Simulation summary

When a vacancy–Sn defect pair (VO–SnZn) in wurtzite ZnO (P6_3mc, hexagonal) (net charge +2 e) is calculated with DFT-r2SCAN (remark: such values missed their lab check, which had only other elements), the initial-state Zn 2p BE shift vs. the perfect crystal (avg. of 2 atoms, 2.6 Å from defect center) is 1.81 eV, the Zn 2p binding energy shift relative to defect-free bulk in the initial-state approximation (single atom 2.7 Å from the defect centre) is 1.73 eV and the Zn 2p binding energy shift relative to defect-free bulk in the initial-state approximation (single atom 3.2 Å from the defect centre) is 0.98 eV.